Calculated properties

At the HLE17 level, CrFe$_{4}$Rh [F$\bar{4}$3m, no. 216] shows a density of states within about 0.4 eV of the Fermi level of 0.784 states/eV per atom, a spin polarisation near the Fermi level of -11.69 % and a largest spin moment on one atom of 3.727 μB.